NbMoWSSe5 [#8]; rev-vdW-DF2; formation energy: -0.76 eV per atom
RaPdO2 [Cmcm], Sr substituting for Ra, 12.5% Sr; HSE; lattice constant a: 5.967 Å; lattice constant b: 9.217 Å; lattice constant c: 5.355 Å; mean distance from the doped site to its 4 nearest neighbours: 2.593 Å; change in volume per atom: -1.489 %
quadruple perovskite GdMn4Cu3O12, neutral Cu-on-Mn antisite defect (Cu_Mn), cell size N_atoms = 40; PBEsol+DMFT; largest lasting moment of a d shell in the paramagnet: 2.931 μB; largest instantaneous moment of a d shell: 3.116 μB
β-MnO2 [P42/mnm], Fe substituting for Mn, 1 in 8; r²SCAN; density of states within about 0.4 eV of the Fermi level: 0.070 states/eV per atom; spin polarisation near the Fermi level: 39.56 %; net spin moment of the cell: 0.999 μB; largest spin moment on one atom: 2.418 μB
La4Cu4O4SSe3 [#99], neutral missing Cu atom (v_Cu), 32 atoms per supercell, pure elements as reference; r²SCAN; formation energy: 0.18 eV
D03 Mg3Y [#225], neutral missing Y atom (v_Y), cell size N_atoms = 32; HSE; density of states within about 0.4 eV of the Fermi level: 0.392 states/eV per atom
Cu3V2O8 (copper vanadium oxide) [#14]; HSE (remark: not the ground state); formation energy: -1.65 eV per atom
CaCoGa4 [P21/m], Ir substituting for Co, 1 in 4; r2SCAN+rVV10; substitution energy: -0.98 eV
Zr2Nb2BiSb (zirconium niobium bismuth antimonide) [#63]; HSE; bulk modulus: 132 GPa
ordered ZnSe0.2Te0.8 (010) surface [#8], 8.5 Å slab; Stillinger-Weber (force field); surface energy: 0.75 J/m²
Si2CN4 [#7], substitutional Fe impurity at the Si site (Fe_Si), substituted fraction x = 1/8; SCAN; net spin moment of the cell: 4 μB; largest spin moment on one atom: 3.735 μB
Cu2SnCl6 [R3]; HSE06+D3(BJ); calculated widest gap near the Fermi level: 2.526 eV; calculated gap between filled and empty levels: 2.219 eV
RbSr2BiO5 (rubidium strontium bismuth oxide) [#71], substitutional S impurity at the O site (S_O) (6-fold site), substituted fraction x = 1/20; r²SCAN; substitution energy: 3.85 eV
ThFe2Ge2 [I4/mmm], neutral Fe-on-Ge antisite, 25-atom cell; AM05; density of states within about 0.4 eV of the Fermi level: 0.900 states/eV per atom; spin polarisation near the Fermi level: -1.59 %; net spin moment of the cell: 3.491 μB; largest spin moment on one atom: 1.728 μB
intermetallic BaMgBi2 (100) surface [#129], 4.7 Å slab; GGA-PBEsol; ionization potential: 3.21 eV
intermetallic Ti2Ta4Nb (010) surface [#2], 12.2 Å slab; r²SCAN; work function: 4.04 eV